Simulation summary

compound & space group & system & method & calculated energy gap [eV] \\
\hline
Sr2SH2 & P-3m1 & +6.75% shear strain between [1-100] and [0001] & sX-LDA & 2.18 \\